Relaxed structures from a DFT study of Ni on Ga's site at the Ga core of the 30° Shockley partial in GaP (F-43m)

They can include metastable forms and reference structures, such as a clean host or a free molecule. Learned potentials proposed many of the starting structures, and made any amorphous part.

The defect in the perfect supercell (Ga287NiP288, charge -3), relaxed in r2SCAN:
576
Lattice="20.0321 -18.8864 0 20.0321 18.8864 0 0 0 15.4207" pbc="T T T"
P 20.027 -16.53 -0.001
Ga 22.251 -15.741 -0.001
P 15.579 -13.377 0
P 22.255 -13.38 0
Ga 17.804 -12.592 -0.001
P 11.128 -10.228 0
P 17.805 -10.229 0
P 24.482 -10.231 0
Ga 13.354 -9.442 0
Ga 20.033 -9.444 -0.001
P 13.354 -7.079 -0.001
P 20.032 -7.083 0
P 26.716 -7.082 0
Ga 8.9 -6.292 -0.001
Ga 15.581 -6.293 -0.001
Ga 22.264 -6.3 -0.001
P 8.902 -3.93 -0.001
P 15.582 -3.932 -0.001
P 22.264 -3.937 0
Ga 4.44 -3.148 -0.001
Ga 11.127 -3.14 -0.001
Ga 17.811 -3.147 -0.001
P 4.448 -0.786 -0.001
P 11.129 -0.781 -0.001
P 17.809 -0.787 -0.001
P 24.492 -0.793 0
P 31.161 -0.792 0.002
Ga 6.673 0.006 -0.001
Ga 13.355 0.012 -0.001
Ga 20.038 -0.001 -0.001
Ga 40.047 -0.009 -0.001
P 6.678 2.365 -0.001
P 20.035 2.36 -0.001
P 26.713 2.356 0
P 33.386 2.361 0.001
Ga 22.262 3.146 0
Ga 28.94 3.144 0
Ga 8.904 3.166 -0.001
Ga 15.582 3.164 -0.002
P 22.259 5.507 0
P 28.935 5.51 0.001
Ga 17.8 6.308 0
Ga 24.484 6.294 0
Ga 31.16 6.295 0
P 24.483 8.656 -0.001
Ga 20.018 9.445 0
Ga 26.706 9.445 0
Ga 13.359 9.554 0.004
P 26.708 11.807 -0.001
Ga 15.477 12.549 0.005
Ga 22.242 12.588 -0.001
P 22.251 14.95 -0.001
Ga 32.333 -6.336 1.843
Ga 18.912 -15.744 1.926
P 18.916 -13.38 1.927
P 25.599 -13.374 1.926
Ga 14.465 -12.592 1.927
Ga 21.143 -12.592 1.927
P 14.466 -10.229 1.928
P 21.143 -10.231 1.928
P 27.83 -10.222 1.921
Ga 10.014 -9.441 1.927
Ga 16.692 -9.443 1.927
Ga 23.374 -9.443 1.926
Ga 30.068 -9.421 1.905
P 10.015 -7.079 1.926
P 16.692 -7.081 1.927
P 23.37 -7.083 1.931
P 30.065 -7.071 1.904
Ga 12.24 -6.291 1.926
Ga 18.922 -6.296 1.927
Ga 25.608 -6.306 1.916
P 32.268 -3.954 1.904
P 5.561 -3.932 1.926
P 12.241 -3.93 1.927
P 18.922 -3.935 1.927
P 25.608 -3.94 1.926
Ga 21.154 -3.152 1.926
Ga 27.853 -3.17 1.903
Ga 34.485 -3.174 1.907
Ga 7.785 -3.143 1.927
Ga 14.469 -3.142 1.927
P 1.108 -0.79 1.926
P 7.789 -0.783 1.927
P 14.469 -0.783 1.926
P 21.15 -0.79 1.927
P 27.83 -0.797 1.927
P 34.493 -0.798 1.922
Ga 3.33 0 1.927
Ga 10.015 0.011 1.927
Ga 16.697 0.005 1.926
Ga 23.381 -0.007 1.926
Ga 30.06 -0.007 1.919
Ga 36.712 -0.013 1.923
P 3.337 2.361 1.927
P 10.017 2.368 1.926
P 16.695 2.362 1.925
P 23.375 2.357 1.927
P 30.046 2.363 1.932
P 36.721 2.356 1.926
Ga 25.603 3.142 1.927
Ga 32.273 3.143 1.926
Ga 5.563 3.154 1.926
Ga 12.244 3.167 1.926
Ga 18.921 3.151 1.927
P 12.244 5.519 1.923
P 18.92 5.509 1.926
P 25.598 5.506 1.927
P 32.272 5.51 1.929
Ga 7.796 6.311 1.922
Ga 14.473 6.315 1.931
Ga 21.143 6.297 1.927
Ga 27.823 6.295 1.928
P 14.468 8.658 1.922
P 21.144 8.656 1.926
P 27.822 8.658 1.927
Ga 23.366 9.443 1.927
Ga 16.684 9.45 1.933
P 16.692 11.803 1.923
P 23.369 11.805 1.926
Ga 18.902 12.58 1.931
Ga 25.591 12.593 1.926
P 18.91 14.946 1.923
Ga 21.128 15.732 1.926
Ga 26.723 -9.439 3.848
Ga 28.966 -6.308 3.831
P 35.606 -3.944 3.85
Ga 31.182 -3.173 3.832
Ga 33.386 -0.016 3.849
P 11.135 8.666 3.849
Ga 13.37 9.453 3.85
P 13.354 11.805 3.847
P 20.029 -16.528 3.854
Ga 22.254 -15.739 3.854
P 15.578 -13.38 3.855
P 22.258 -13.378 3.854
Ga 17.803 -12.594 3.855
Ga 24.487 -12.586 3.853
P 11.127 -10.228 3.855
P 17.804 -10.231 3.855
P 24.488 -10.227 3.854
Ga 13.353 -9.442 3.855
Ga 20.032 -9.444 3.855
P 13.353 -7.08 3.854
P 20.03 -7.083 3.857
P 26.72 -7.08 3.851
Ga 8.901 -6.291 3.854
Ga 15.579 -6.293 3.854
Ga 22.262 -6.299 3.856
P 8.902 -3.93 3.854
P 15.581 -3.932 3.854
P 22.264 -3.937 3.855
P 28.944 -3.942 3.851
Ga 24.5 -3.157 3.851
Ga 4.444 -3.147 3.854
Ga 11.127 -3.141 3.854
Ga 17.811 -3.147 3.854
P 4.449 -0.785 3.854
P 11.129 -0.782 3.854
P 17.809 -0.788 3.853
P 24.49 -0.792 3.855
P 31.161 -0.798 3.853
P 37.832 -0.794 3.853
Ga 6.674 0.006 3.854
Ga 13.356 0.009 3.854
Ga 20.038 -0.002 3.854
Ga 26.723 -0.012 3.852
P 6.678 2.365 3.854
P 13.356 2.366 3.854
P 20.036 2.358 3.854
P 26.713 2.356 3.856
P 33.384 2.355 3.855
Ga 22.263 3.145 3.854
Ga 28.938 3.146 3.857
Ga 35.608 3.14 3.854
Ga 8.905 3.161 3.854
Ga 15.585 3.152 3.857
P 8.907 5.516 3.853
P 15.585 5.503 3.855
P 22.26 5.506 3.854
P 28.933 5.511 3.857
Ga 11.137 6.314 3.851
Ga 17.807 6.298 3.856
Ga 24.484 6.294 3.855
Ga 31.159 6.295 3.856
P 17.811 8.653 3.856
P 24.485 8.656 3.854
Ga 20.029 9.443 3.857
Ga 26.707 9.446 3.854
P 20.038 11.803 3.856
P 26.71 11.807 3.853
Ga 15.577 12.573 3.85
Ga 22.255 12.588 3.857
P 22.254 14.951 3.854
Ga 17.791 15.724 3.852
Ga 20.021 18.88 3.854
Ga 18.913 -15.744 5.782
P 18.917 -13.38 5.782
P 25.599 -13.374 5.782
Ga 14.464 -12.594 5.782
Ga 21.144 -12.591 5.782
P 14.465 -10.23 5.782
P 21.146 -10.23 5.782
P 27.829 -10.224 5.782
Ga 10.014 -9.44 5.782
Ga 16.691 -9.444 5.782
Ga 23.377 -9.443 5.782
P 10.014 -7.078 5.782
P 16.689 -7.082 5.782
P 23.376 -7.082 5.782
P 30.055 -7.079 5.783
Ga 12.24 -6.291 5.782
Ga 18.918 -6.296 5.782
Ga 25.615 -6.303 5.782
Ga 32.297 -6.312 5.783
P 5.563 -3.932 5.782
P 12.241 -3.931 5.782
P 18.922 -3.935 5.782
P 25.606 -3.939 5.783
P 32.272 -3.943 5.783
Ga 21.154 -3.151 5.782
Ga 27.844 -3.164 5.783
Ga 34.498 -3.168 5.783
Ga 7.786 -3.142 5.782
Ga 14.468 -3.143 5.782
P 1.109 -0.789 5.782
P 7.79 -0.782 5.782
P 14.469 -0.784 5.782
P 21.149 -0.789 5.783
P 27.828 -0.795 5.783
P 34.495 -0.796 5.783
Ga 3.332 0 5.782
Ga 10.015 0.01 5.782
Ga 16.698 0 5.782
Ga 23.38 -0.006 5.783
Ga 30.059 -0.016 5.784
Ga 36.717 -0.012 5.783
P 3.338 2.362 5.782
P 10.018 2.367 5.782
P 16.698 2.355 5.782
P 23.374 2.357 5.783
P 30.048 2.355 5.783
P 36.722 2.355 5.783
Ga 18.924 3.147 5.783
Ga 25.602 3.142 5.783
Ga 32.273 3.139 5.783
Ga 5.564 3.154 5.782
Ga 12.245 3.161 5.782
P 12.245 5.515 5.782
P 18.923 5.504 5.783
P 25.597 5.507 5.783
P 32.271 5.506 5.783
Ga 7.798 6.307 5.782
Ga 14.475 6.302 5.783
Ga 21.146 6.295 5.783
Ga 27.821 6.298 5.783
P 14.471 8.654 5.783
P 21.15 8.654 5.783
P 27.821 8.661 5.783
Ga 16.694 9.443 5.783
Ga 23.37 9.443 5.783
Ga 10.034 9.451 5.782
P 16.697 11.802 5.783
P 23.377 11.804 5.783
Ga 18.915 12.583 5.783
Ga 25.596 12.593 5.782
P 18.915 14.947 5.783
Ga 21.134 15.733 5.783
P 20.029 -16.529 7.71
Ga 22.254 -15.739 7.71
P 15.578 -13.38 7.71
P 22.258 -13.378 7.71
Ga 17.803 -12.594 7.71
Ga 24.487 -12.586 7.711
P 11.127 -10.228 7.71
P 17.804 -10.231 7.709
P 24.488 -10.228 7.71
Ga 13.353 -9.442 7.71
Ga 20.032 -9.444 7.709
Ga 26.723 -9.439 7.716
P 13.352 -7.08 7.71
P 20.03 -7.083 7.708
P 26.72 -7.08 7.714
Ga 8.901 -6.291 7.711
Ga 15.579 -6.293 7.71
Ga 22.262 -6.299 7.709
Ga 28.966 -6.309 7.734
P 8.902 -3.93 7.71
P 15.581 -3.932 7.71
P 22.264 -3.937 7.71
P 28.944 -3.942 7.716
P 35.605 -3.944 7.717
Ga 24.5 -3.157 7.715
Ga 31.182 -3.173 7.735
Ga 4.444 -3.147 7.71
Ga 11.127 -3.141 7.71
Ga 17.811 -3.147 7.711
P 4.449 -0.785 7.71
P 11.129 -0.782 7.71
P 17.809 -0.788 7.711
P 24.49 -0.792 7.711
P 31.161 -0.798 7.715
P 37.832 -0.794 7.712
Ga 6.674 0.006 7.71
Ga 13.356 0.009 7.71
Ga 20.038 -0.001 7.711
Ga 26.723 -0.012 7.715
Ga 33.386 -0.016 7.717
P 6.678 2.365 7.71
P 13.356 2.366 7.711
P 20.035 2.358 7.712
P 26.713 2.355 7.71
P 33.384 2.355 7.711
Ga 22.262 3.145 7.712
Ga 28.939 3.145 7.71
Ga 35.607 3.14 7.711
Ga 8.905 3.161 7.711
Ga 15.585 3.152 7.708
P 8.907 5.516 7.712
P 15.585 5.503 7.71
P 22.26 5.506 7.712
P 28.933 5.51 7.709
Ga 11.137 6.314 7.713
Ga 17.807 6.298 7.709
Ga 24.484 6.294 7.711
Ga 31.159 6.295 7.71
P 11.135 8.665 7.716
P 17.811 8.653 7.71
P 24.485 8.656 7.712
Ga 20.029 9.443 7.709
Ga 26.707 9.446 7.711
Ga 13.37 9.452 7.716
P 13.354 11.804 7.719
P 20.038 11.803 7.71
P 26.71 11.807 7.712
Ga 15.577 12.573 7.716
Ga 22.255 12.588 7.709
P 22.255 14.951 7.711
Ga 17.791 15.724 7.714
Ga 20.021 18.88 7.711
Ga 18.912 -15.744 9.638
P 18.916 -13.38 9.637
P 25.599 -13.374 9.638
Ga 14.465 -12.592 9.638
Ga 21.143 -12.592 9.638
P 14.466 -10.229 9.637
P 21.143 -10.231 9.636
P 27.83 -10.222 9.643
Ga 10.014 -9.441 9.638
Ga 16.692 -9.443 9.637
Ga 23.374 -9.443 9.639
P 10.015 -7.079 9.638
P 16.692 -7.081 9.637
P 23.369 -7.083 9.634
Ga 12.24 -6.291 9.638
Ga 18.921 -6.296 9.637
Ga 25.608 -6.306 9.649
P 5.561 -3.932 9.638
P 12.241 -3.93 9.638
P 18.922 -3.935 9.638
P 25.609 -3.94 9.64
Ga 21.154 -3.152 9.638
Ga 7.785 -3.143 9.638
Ga 14.468 -3.142 9.638
P 1.108 -0.79 9.639
P 7.789 -0.783 9.638
P 14.469 -0.783 9.638
P 21.15 -0.79 9.638
P 27.831 -0.797 9.64
P 34.493 -0.798 9.644
Ga 3.33 0 9.638
Ga 10.015 0.011 9.638
Ga 16.697 0.005 9.639
Ga 23.381 -0.007 9.64
Ga 36.712 -0.013 9.643
P 3.337 2.361 9.638
P 10.017 2.368 9.639
P 16.695 2.362 9.64
P 23.375 2.357 9.639
P 30.047 2.361 9.635
P 36.721 2.355 9.639
Ga 25.603 3.142 9.639
Ga 32.273 3.143 9.639
Ga 5.563 3.154 9.639
Ga 12.244 3.167 9.639
Ga 18.921 3.151 9.639
P 12.244 5.519 9.642
P 18.919 5.509 9.64
P 25.598 5.506 9.638
P 32.272 5.509 9.637
Ga 7.796 6.311 9.642
Ga 14.472 6.315 9.634
Ga 21.143 6.297 9.639
Ga 27.822 6.295 9.638
P 14.467 8.658 9.644
P 21.144 8.656 9.64
P 27.822 8.658 9.638
Ga 16.683 9.45 9.633
Ga 23.366 9.443 9.639
P 16.691 11.803 9.644
P 23.369 11.805 9.64
Ga 18.902 12.58 9.635
Ga 25.59 12.593 9.639
P 18.91 14.946 9.643
Ga 21.128 15.732 9.639
P 30.065 -7.071 9.662
Ga 32.332 -6.338 9.723
P 32.268 -3.956 9.661
Ga 27.854 -3.17 9.663
Ga 34.484 -3.175 9.66
Ga 30.061 -0.009 9.651
Ga 10.035 9.465 9.659
P 20.027 -16.53 11.566
Ga 22.251 -15.741 11.565
P 15.579 -13.377 11.565
P 22.255 -13.38 11.565
Ga 17.804 -12.592 11.565
Ga 24.483 -12.588 11.567
P 11.128 -10.228 11.565
P 17.805 -10.229 11.565
P 24.482 -10.231 11.564
Ga 13.353 -9.442 11.565
Ga 20.033 -9.444 11.565
Ga 26.714 -9.435 11.576
P 13.354 -7.079 11.565
P 20.032 -7.083 11.564
P 26.716 -7.082 11.565
Ga 8.9 -6.292 11.566
Ga 15.581 -6.293 11.565
Ga 22.264 -6.3 11.565
P 28.963 -3.956 11.573
P 35.591 -3.956 11.583
P 8.902 -3.93 11.565
P 15.582 -3.932 11.565
P 22.264 -3.937 11.565
Ga 24.501 -3.159 11.569
Ga 4.44 -3.148 11.566
Ga 11.127 -3.14 11.565
Ga 17.811 -3.147 11.565
P 4.448 -0.786 11.566
P 11.129 -0.781 11.565
P 17.809 -0.787 11.566
P 24.492 -0.793 11.566
P 31.162 -0.795 11.567
P 37.829 -0.797 11.568
Ga 6.673 0.006 11.565
Ga 13.355 0.012 11.565
Ga 20.038 -0.001 11.566
Ga 26.726 -0.012 11.57
Ga 33.38 -0.009 11.576
Ga 40.047 -0.009 11.566
P 6.678 2.365 11.566
P 13.355 2.369 11.566
P 20.035 2.36 11.566
P 26.713 2.356 11.566
P 33.386 2.361 11.565
Ga 22.262 3.146 11.566
Ga 28.94 3.144 11.566
Ga 35.608 3.144 11.567
Ga 8.904 3.166 11.566
Ga 15.582 3.164 11.566
P 8.908 5.519 11.568
P 15.577 5.517 11.568
P 22.259 5.507 11.566
P 28.935 5.51 11.565
Ga 11.134 6.341 11.569
Ga 17.8 6.308 11.566
Ga 24.484 6.294 11.566
Ga 31.16 6.295 11.565
P 11.141 8.683 11.582
P 17.799 8.662 11.568
P 24.483 8.656 11.566
Ga 20.018 9.445 11.566
Ga 26.706 9.445 11.566
Ga 13.359 9.555 11.562
P 20.023 11.805 11.568
P 26.708 11.807 11.566
Ga 15.477 12.549 11.562
Ga 22.242 12.587 11.566
P 22.251 14.95 11.566
Ga 17.764 15.718 11.57
Ga 28.989 -6.337 11.653
Ga 31.217 -3.187 11.653
P 13.265 11.868 11.721
Ga 18.913 -15.739 13.493
P 18.919 -13.376 13.493
P 25.594 -13.381 13.493
Ga 14.466 -12.592 13.493
Ga 21.144 -12.59 13.492
P 14.466 -10.228 13.493
P 21.144 -10.23 13.492
P 27.827 -10.226 13.493
Ga 10.014 -9.441 13.493
Ga 16.693 -9.443 13.492
Ga 23.375 -9.443 13.493
Ga 30.048 -9.332 13.493
P 10.015 -7.079 13.493
P 16.693 -7.081 13.492
P 23.371 -7.083 13.493
P 30.229 -7.019 13.493
Ga 12.241 -6.291 13.493
Ga 18.922 -6.296 13.492
Ga 25.611 -6.31 13.493
Ni 32.274 -6.294 13.494
P 32.274 -4.124 13.494
P 5.561 -3.932 13.493
P 12.242 -3.93 13.492
P 18.923 -3.935 13.493
P 25.61 -3.942 13.493
Ga 21.154 -3.152 13.493
Ga 27.858 -3.173 13.493
Ga 34.396 -3.186 13.493
Ga 7.785 -3.142 13.493
Ga 14.469 -3.142 13.492
P 1.105 -0.793 13.493
P 7.789 -0.782 13.493
P 14.469 -0.782 13.493
P 21.15 -0.789 13.493
P 27.833 -0.797 13.493
P 34.497 -0.794 13.494
Ga 3.326 -0.003 13.493
Ga 10.015 0.013 13.492
Ga 16.697 0.006 13.493
Ga 23.382 -0.007 13.493
Ga 30.065 -0.008 13.494
Ga 36.705 -0.007 13.493
P 3.333 2.357 13.493
P 10.017 2.369 13.493
P 16.695 2.364 13.493
P 23.375 2.357 13.493
P 30.048 2.361 13.493
P 36.726 2.362 13.493
Ga 25.603 3.142 13.493
Ga 32.274 3.143 13.493
Ga 5.558 3.151 13.493
Ga 12.243 3.172 13.493
Ga 18.921 3.153 13.493
P 12.243 5.523 13.493
P 18.918 5.511 13.493
P 25.598 5.507 13.493
P 32.273 5.51 13.493
Ga 7.788 6.316 13.493
Ga 14.464 6.34 13.493
Ga 21.141 6.298 13.493
Ga 27.823 6.295 13.493
P 14.448 8.682 13.493
P 21.142 8.657 13.493
P 27.822 8.658 13.493
Ga 23.363 9.443 13.493
Ga 16.665 9.463 13.493
P 16.662 11.813 13.494
P 23.367 11.805 13.493
Ga 18.875 12.58 13.493
Ga 25.589 12.592 13.493
P 18.905 14.945 13.493
Ga 21.122 15.73 13.493
Ga 28.99 -6.336 15.333
Ga 31.217 -3.183 15.333
P 13.265 11.867 15.267
Ga 24.483 -12.588 15.419
Ga 26.714 -9.435 15.41
P 28.963 -3.954 15.414
P 35.59 -3.956 15.404
Ga 24.502 -3.159 15.417
P 37.829 -0.797 15.418
Ga 26.726 -0.012 15.418
Ga 33.379 -0.009 15.411
P 13.355 2.369 15.419
Ga 35.608 3.144 15.419
P 8.908 5.519 15.417
P 15.577 5.517 15.418
Ga 11.134 6.341 15.416
P 11.141 8.683 15.403
P 17.799 8.662 15.419
P 20.023 11.805 15.418
Ga 17.764 15.717 15.417
